Calculations on RbK2CuF6 in P2_1/c with DFT-r2SCAN yield a field gradient Vzz (Rb) of -2.66 ×10²¹ V/m², a field gradient's asymmetry (Rb) of 0.77, a quadrupole coupling size (Rb) of 8.57 MHz, a highest NQR line (Rb) of 4.69 MHz, a field gradient Vzz (K) of -1.46 ×10²¹ V/m² and a field gradient's asymmetry (K) of 0.96.
With DFT-r2SCAN, we obtain for Ta6WRh in I4/mmm a field gradient Vzz (W) of -32.8 ×10²¹ V/m², a field gradient's asymmetry (W) of 0.00, a field gradient Vzz (Rh) of 2.05 ×10²¹ V/m² and a field gradient's asymmetry (Rh) of 0.00.